[GW (G0W0@PBE)] SnSi3C4 (#215), +0.5% axial strain in the [111] direction: calculated direct band gap = 2.447 eV
[GGA-PBEsol] TiSiC2 (#160): E_form = -0.07 eV atom⁻¹